Calculations on one silver atom incorporated substitutionally on the silicon sublattice of TiSi2 (C54 phase) 2.8 Å below the Si/Ti-terminated (131) surface (lattice parameters a < b < c) with rev-vdW-DF2 (remark: this method missed its lab check on pure metals) yield an E_f(Ag_Si) with respect to solid Ag and Si of 2.03 eV and an energy of segregation from the corresponding site 4.6 Å deep to this site (negative if favorable) of -0.19 eV.
With BEEF-vdW on rescaled rev-vdW-DF2 geometries, we obtain for Si/Ti-terminated TiSi(210) with one Si atom 3.4 Å below the surface replaced by Ge (axis convention b < c < a) (remark: the same calculation in rev-vdW-DF2 missed its lab check on pure metals) an E_f(Ge_Si) with respect to solid Ge and Si of 0.54 eV and an energy of segregation from the corresponding site 5.0 Å deep to this site (negative if favorable) of 0.04 eV.
With RPBE on rescaled rev-vdW-DF2 geometries, we obtain for S in place of one Ta atom 3.3 Å below the N-terminated ε-TaN(10-11) surface (remark: the same calculation in rev-vdW-DF2 missed its lab check on pure metals) an incorporation energy of S in place of Ta (vs. gaseous H2S less H2 for S, crystalline Ta for the removed atom) of 5.39 eV.